Calculated properties

a collision-limit estimate on ωB97M-V//PBE0-D3(BJ) run on gas-phase reaction CoH(CO)4 → Co(CO)4 + H (remark: not checked against measurements; unsure, as CCSD(T) disagrees) finished: upper-limit estimate of log10(k∞ / s⁻¹) at T = 200 °C = -10.4, upper-limit estimate of log10(k∞ / s⁻¹) at T = 300 °C = -5.6, upper-limit estimate of log10(k∞ / s⁻¹) at T = 400 °C = -2.2
r2SCAN+rVV10 run on Ca/Hf co-substituted wurtzite GaN with cation-site fractions of 16.7% Ca and 16.7% Hf, single-domain (0001) epitaxial film, -2% biaxial strain, alloy modeled by one Ga32Ca8Hf8N48 SQS (remark: not checked against measurements) finished: elastic tensor component C11 = 258 GPa, elastic tensor component C12 = 135 GPa, elastic tensor component C13 = 120 GPa, elastic tensor component C33 = 263 GPa, elastic tensor component C44 = 56 GPa
DFT (r2SCAN) run on Mo2N (I41/amd), free-standing 0.59 nm diameter [001] nanowire, 18 atoms per repeat, as Mo12N6 (remark: this method missed its lab check on elements' work functions; counted from a Fermi level inside its gap) finished: work function = 3.65 eV
PBEsol ΔSCF on r2SCAN+rVV10 geometries run on surface-hydroxylated m-HfO2(-111) (2.3 OH_t and 2.3 OH_br per nm²), C atom (bonded to 2 N, and to Hf of the surface) of intact adsorbed 1,3-dimethylimidazol-2-ylidene, surface coverage 0.76 nm⁻² (remark: its lab check passed, but had no case like this) finished: EB(C 1s) (adsorbate-free surface E_vac = 0, calibrated to one experimental line) = 291.04 eV
optB88-vdW//rev-vdW-DF2 run on CO2 adsorbed on Ru/Si-terminated CsCl-type RuSi(110) (remark: the same calculation in rev-vdW-DF2 missed its lab check on binding energies) finished: Gibbs adsorption energy within the harmonic approximation at 200 °C and 10 Pa = 0.73 eV, Gibbs adsorption energy within the harmonic approximation at 300 °C and 10 Pa = 0.92 eV, Gibbs adsorption energy within the harmonic approximation at 400 °C and 10 Pa = 1.10 eV
harmonic transition-state theory on optB88-vdW//rev-vdW-DF2 run on splitting of surface-bound SiH3N(C(CH3)(NCH3))(CH3) into surface-bound SiH2N(C(CH3)(NCH3))(CH3) and one hydrogen adatom on the (111) face of iridium (remark: the same calculation in rev-vdW-DF2 missed its lab check on barriers; it probably has a faster way to split; no saddle, as the path falls straight to the products; a reactant or product has no intact minimum; further bonds break past the saddle) finished: log10 of the reverse rate constant in s⁻¹ at 300 °C, per site at unit coverages = 11.3
rev-vdW-DF2 run on adsorbate-free W(110) surface, ordered monolayer of the alkyne C20H38 (R-C≡CH → RCC* + ½ H2, R = octadecyl), coverage 4.04 molecules nm⁻², 2 per surface cell (remark: not checked against measurements) finished: ΔE_rxn per molecule (vs uncoated surface + gas, negative if favourable) = -5.07 eV, ΔE_rxn per unit area (vs uncoated surface + gas, negative if exothermic) = -20.5 eV/nm², WF of the uncoated surface = 5.06 eV
dielectric-dependent range-separated hybrid r2SCAN run on Al-for-Sn substitution in a freestanding 1T-phase SnSe2 monolayer (remark: the defect holds the carrier little better than the perfect sheet does; a charge is only barely stable; such values missed their lab check) finished: (+/2+) level relative to the valence band maximum = 0.31 eV, (+/2+) level's depth below the conduction band minimum = 2.05 eV, (+2/+1) charge transition level relative to the vacuum level = -6.73 eV
DFT (r2SCAN) run on baddeleyite (ZrO2), Ni-on-Zr substitution (NiZr), lowest-energy configuration for each charge state (remark: the supercell may bias an open shell's anisotropy; not checked against measurements) finished: lowest eigenvalue of the elastic dipole tensor in charge state -2, with the Fermi level at the VBM (positive for lattice expansion) = -5.0 eV, elastic dipole tensor, middle principal component, q = -2, EF at VBM, positive if the defect expands the lattice = -0.4 eV, maximum eigenvalue of the elastic dipole tensor Pij for q = -2 and EF = E_VBM (positive = expansive) = 6.9 eV
transition-state theory on rev-vdW-DF2//r2SCAN+rVV10 run on Mo(110) (clean surface), (1-ethyl-1,4-cyclohexadiene)(ethylbenzene)ruthenium adsorbed, surface cell area 1.12 nm², p = 10 Pa (remark: this method missed its lab check on desorption; crowded by its periodic images; the adsorbed molecule has a nearly broken bond) finished: log₁₀ of the equilibrium fractional surface coverage of the undissociated molecule at 250 °C, reactions excluded = 0.0
rev-vdW-DF2//r2SCAN+rVV10 run on amorphous SiO2 film surface with an areal OH density of 4.1/nm², reaction O-H* + HfCl4 → O-HfCl3* + HCl at a full inhibitor layer of butanoic acid (bound by nPrCOOH + OH* → C4H7O2* + H2O; 3.4 per nm²), less one molecule per cell,, 1.45 nm² of surface per supercell (remark: not checked against measurements; one patch of a glass that a learned potential made; the slab has a lower form) finished: adsorbed-product state energy with respect to the isolated reactants = -0.98 eV
r2SCAN+rVV10//rev-vdW-DF2 run on sublimation 1/2 Zr2(acac)2(OiPr)6(s) → ZrC14H28O5(g), crystalline molecular solid, P-1 symmetry, primitive-cell Z = 1 (remark: the same calculation in rev-vdW-DF2 missed its lab check on differences between like compounds; the volume may be wrong, to judge by measurements) finished: magnitude of the static lattice energy (vibrations neglected) = 185.1 kJ mol⁻¹, subl. enthalpy (298 K) = 181.6 kJ mol⁻¹
DFT (r2SCAN) run on amorphous In2O3 (a-In2O3), O atom (bonded to 3 In; 3.71 Å from the defect) at interstitial H (charge -1; as a hydroxyl; nearest metals In at 2.6 Å, In at 2.7 Å, In at 3.0 Å, In at 3.2 Å and In at 3.2 Å) (remark: such values missed their lab check; a learned potential made the glass; it may ionize in a larger cell; metals trap two of the electrons, and in HSE06 such forms are almost never as stable as charge +1; includes a lasting rearrangement of the glass) finished: ¹⁷O quadrupolar coupling constant C_Q = 4.59 MHz, asymmetry ηQ of the quadrupole coupling tensor = 0.69
HISS run on fluorine-decorated oxygen vacancy close to the a-Al2O3/bixbyite-In2O3(001) interface, 0.0 Å inside the bixbyite In2O3 layer, measured from interface 1 (remark: one site in one model; not checked against measurements) finished: passivation reaction energy Er w.r.t. molecular F2, with the Fermi level midway between the VBM and CBM of In2O3 in the bixbyite structure (negative values exothermic) = -4.95 eV, passivation reaction energy (negative if exothermic) from HF, releasing 1/2 H2 (Fermi level at mid-gap of bixbyite In2O3) = -1.91 eV
DFT (PBEsol) run on Si adatom on the Nb/Si-terminated C40-NbSi2(11-20) surface, ideal surface with the energetically preferred termination (remark: the same calculation in r2SCAN missed its lab check on pure metals' adatoms; this ideal face wouldn't be stable in equilibrium) finished: activation energy for migration along [001] = 1.53 eV, migration energy Em for motion across [001] = 1.28 eV
detailed balance with unit sticking on RPBE//rev-vdW-DF2 run on WOF2(ads) on Si-terminated WSi2(112), tetragonal phase (remark: the same calculation in rev-vdW-DF2 missed its lab check on binding energies; some starts fell apart, so it may be short-lived) finished: log10(kd/s⁻¹) for desorption at 200 °C = -6.5, log10(kd/s⁻¹) for desorption at 300 °C = -2.2, log10(kd/s⁻¹) for desorption at 400 °C = 0.7